Calculated properties

At the transition-state theory on HSE06-D3(BJ)//r²SCAN+rVV10 (no better than guessing on published processes) level, the initial uptake of MoO2Cl2 after the inhibitor butanethiol (100 Pa; a full layer wherever it stays) on Cl-Si(100) (2×1, singly terminated dimer atoms) relative to a-HfO$_{2}$ at a surface OH coverage of 6.7 nm⁻² (p$_{precursor}$ = 10 Pa) (remark: r2SCAN+rVV10 missed its lab check on sticking probabilities; first steps on ideal surfaces, not a film's selectivity; one patch of a glass that a learned potential made; the limits are for a further step that takes 1 s or no time; this approach missed its lab check on selectivity) shows a lower bound for the base-10 logarithm of the ratio of uptake rates on Cl-passivated Si versus HfO$_{2}$ at 250 °C of -13.7, a lower bound for the base-10 logarithm of the ratio of uptake rates on Cl-passivated Si versus HfO$_{2}$ at 400 °C of -14.6, an upper limit at 250 °C of log10(uptake rate on Cl-terminated Si / uptake rate on HfO$_{2}$) of -4.7 and an upper limit at 400 °C of log10(uptake rate on Cl-terminated Si / uptake rate on HfO$_{2}$) of -3.8.